Computed values

PBEsol (partly with r2SCAN force constants) + T-matrix and Boltzmann transport run on rock-salt MgO, point defect Fe_i, within the relaxation time approximation at 300 K, 1 × 10^20 defects per cm^3, each with charge +3 and 5 unpaired electrons, no scattering by free carriers (remark: the same calculation in r2SCAN missed its lab check on dopants that give free carriers; the defect's scattering is probably a little low; leaves out scattering by the defect's spin or reorientation) finished: phonon frequency (below which 50% of the heat is carried) = 6.1 THz, phonon mean free path (below which 50% of the heat is carried) = 18 nm
PBEsol (partly with r2SCAN force constants) + T-matrix and Boltzmann transport run on B3 AlAs, point defect Cr_Al, within the relaxation time approximation at 300 K, 1 × 10^20 defects per cm^3, each with charge -1 and 4 unpaired electrons, no scattering by free carriers (remark: the same calculation in r2SCAN missed its lab check on dopants that give free carriers; the defect's scattering is probably a little low; leaves out scattering by the defect's spin or reorientation; from a small supercell, whose images affect the defect strongly; sensitive to a small gap between the defect's levels) finished: phonon frequency (below which 50% of the heat is carried) = 2.6 THz, phonon mean free path (below which 50% of the heat is carried) = 86 nm
r2SCAN + T-matrix and Boltzmann transport run on m-O2Zr, point defect Fe_Zr, within the relaxation time approximation at 300 K, 1 × 10^20 defects per cm^3, each with charge -1 and 5 unpaired electrons, no scattering by free carriers (remark: this method missed its lab check on dopants that give free carriers; the defect's scattering is probably a little low; leaves out scattering by the defect's spin or reorientation; the host's anharmonic force constants fit less well than usual) finished: phonon frequency (below which 50% of the heat is carried) = 2.9 THz, phonon mean free path (below which 50% of the heat is carried) = 19 nm
PBEsol (partly with r2SCAN force constants) + T-matrix and Boltzmann transport run on zinc-blende GaP, point defect C_i, charge state +1, 1 unpaired electron, free-carrier scattering neglected, defect concentration 1 × 10²⁰ cm⁻³, T = 300 K, RTA (remark: the same calculation in r2SCAN missed its lab check on dopants that give free carriers; the defect's scattering is probably a little low; leaves out scattering by the defect's spin or reorientation; from a small supercell, whose images affect the defect strongly) finished: phonon frequency (below which 50% of the heat is carried) = 1.3 THz, phonon mean free path (below which 50% of the heat is carried) = 470 nm
HSE06 (partly with r2SCAN force constants) + T-matrix and Boltzmann transport run on bixbyite In2O3 [Ia-3], B on In's site, C2-symmetric In site, charge +3, 1 unpaired electron, B relaxed off the site, no free-carrier scattering, 1e20 defects/cm³, 300 K, relaxation-time approximation (remark: the same calculation in r2SCAN missed its lab check on dopants that give free carriers; the defect's scattering is probably a little low; leaves out scattering by the defect's spin or reorientation) finished: phonon frequency (below which 50% of the heat is carried) = 1.2 THz, phonon mean free path (below which 50% of the heat is carried) = 180 nm
HSE06 (partly with r2SCAN force constants) + T-matrix and Boltzmann transport run on monoclinic HfO2, point defect Mg_Hf, charge state +1, 1 unpaired electron, free-carrier scattering neglected, defect concentration 1 × 10²⁰ cm⁻³, T = 300 K, RTA (remark: the same calculation in r2SCAN missed its lab check on dopants that give free carriers; the defect's scattering is probably a little low; leaves out scattering by the defect's spin or reorientation; the host's anharmonic force constants fit less well than usual) finished: phonon frequency (below which 50% of the heat is carried) = 2.1 THz, phonon mean free path (below which 50% of the heat is carried) = 28 nm
HSE06 (partly with r2SCAN force constants) + T-matrix and Boltzmann transport run on 2H-AlN, point defect Ni_i, charge state +1, 1 unpaired electron, free-carrier scattering neglected, defect concentration 1 × 10²⁰ cm⁻³, T = 300 K, RTA (remark: the same calculation in r2SCAN missed its lab check on dopants that give free carriers; the defect's scattering is probably a little low; leaves out scattering by the defect's spin or reorientation) finished: phonon frequency (below which 50% of the heat is carried) = 5.8 THz, phonon mean free path (below which 50% of the heat is carried) = 78 nm
PBEsol (partly with r2SCAN force constants) + T-matrix and Boltzmann transport run on diamond (C), point defect Mo_C, RTA at 300 K, 1×10²⁰ cm⁻³ defects in the +2 charge state, Mo displaced from the lattice site on relaxation, without phonon–carrier scattering (remark: the same calculation in r2SCAN missed its lab check on dopants that give free carriers; from a small supercell, whose images affect the defect strongly) finished: phonon frequency (below which 50% of the heat is carried) = 5.2 THz, phonon mean free path (below which 50% of the heat is carried) = 470 nm
HSE06 (partly with r2SCAN force constants) + T-matrix and Boltzmann transport run on tetragonal rutile O2Sn, point defect Cu_Sn, within the relaxation time approximation at 300 K, 1 × 10^20 defects per cm^3, each with charge -1 and 2 unpaired electrons, no scattering by free carriers (remark: the same calculation in r2SCAN missed its lab check on dopants that give free carriers; the defect's scattering is probably a little low; leaves out scattering by the defect's spin or reorientation) finished: phonon frequency (below which 50% of the heat is carried) = 2.8 THz, phonon mean free path (below which 50% of the heat is carried) = 83 nm
PBEsol (partly with r2SCAN force constants) + T-matrix and Boltzmann transport run on AlSb [F-43m], Ti on Al's site, charge -1, 2 unpaired electrons, no free-carrier scattering, 1e20 defects/cm³, 300 K, relaxation-time approximation (remark: the same calculation in r2SCAN missed its lab check on dopants that give free carriers; the defect's scattering is probably a little low; leaves out scattering by the defect's spin or reorientation) finished: phonon frequency (below which 50% of the heat is carried) = 1.1 THz, phonon mean free path (below which 50% of the heat is carried) = 370 nm
HSE06 (partly with r2SCAN force constants) + T-matrix and Boltzmann transport run on B4 OZn, point defect Fe_i, within the relaxation time approximation at 300 K, 1 × 10^20 defects per cm^3, each with charge +3 and 5 unpaired electrons, no scattering by free carriers (remark: the same calculation in r2SCAN missed its lab check on dopants that give free carriers; the defect's scattering is probably a little low; leaves out scattering by the defect's spin or reorientation) finished: phonon frequency (below which 50% of the heat is carried) = 1.5 THz, phonon mean free path (below which 50% of the heat is carried) = 88 nm
r2SCAN + T-matrix and Boltzmann transport run on wurtzite BeO [P63mc], interstitial N, charge -1, no free-carrier scattering, 1e20 defects/cm³, 300 K, relaxation-time approximation (remark: this method missed its lab check on dopants that give free carriers; the defect's scattering is probably a little low) finished: phonon frequency (below which 50% of the heat is carried) = 8.8 THz, phonon mean free path (below which 50% of the heat is carried) = 39 nm
PBEsol (partly with r2SCAN force constants) + T-matrix and Boltzmann transport run on β-Ga2O3 [C2/m], Pb on Ga's site, octahedral Ga site, charge +1, no free-carrier scattering, 1e20 defects/cm³, 300 K, relaxation-time approximation (remark: the same calculation in r2SCAN missed its lab check on dopants that give free carriers; the defect's scattering is probably a little low) finished: phonon frequency (below which 50% of the heat is carried) = 2.0 THz, phonon mean free path (below which 50% of the heat is carried) = 46 nm
r2SCAN + T-matrix and Boltzmann transport run on 3C-SiC [F-43m], Er on Si's site, neutral, 1 unpaired electron, 1e20 defects/cm³, 300 K, relaxation-time approximation (remark: this method missed its lab check; leaves out scattering by the defect's spin or reorientation; may not be converged in the phonon mesh) finished: phonon frequency (below which 50% of the heat is carried) = 6.2 THz, phonon mean free path (below which 50% of the heat is carried) = 85 nm
r2SCAN + T-matrix and Boltzmann transport run on zinc-blende AlP, point defect Ni_i, BTE-RTA at 300 K, neutral defect density of 1e20 cm^-3 (remark: this method missed its lab check; rough, as an atom is too loosely held to be harmonic) finished: phonon frequency (below which 50% of the heat is carried) = 3.2 THz, phonon mean free path (below which 50% of the heat is carried) = 130 nm
r2SCAN + T-matrix and Boltzmann transport run on GaInO4Zn [R3m], point defect Sr_In, ordered host, 1×10²⁰ defects per cm³ in charge state -1, at 300 K, within the RTA, excluding free-carrier scattering (remark: this method missed its lab check on dopants that give free carriers; the defect's scattering is probably a little low; the real, disordered material conducts heat much less well) finished: phonon frequency (below which 50% of the heat is carried) = 1.7 THz, phonon mean free path (below which 50% of the heat is carried) = 160 nm